Calculated properties

At the r2SCAN+rVV10 level, triclinic Nb5Ta4Ti2 (P-1) shows a cell volume per atom of 17.7 A^3/atom.